Simulation summary

Mn-substituted Σ5 (210)[001] STGB (Ni site) of CsCl-type NiAl, solute concentration per unit boundary area: 1.36 nm⁻² | PBEsol | magnetic moment of the Mn solute 2.94 μ_B